| Crystal | Space group | Method | Size of the Al NMR quadrupolar coupling CQ [MHz] | Highest nuclear quadrupole resonance frequency of aluminum [MHz] |
|---|---|---|---|---|
| Sc2Ru3Al2 | C2/m | DFT (r2SCAN) | 4.30 | 1.28 |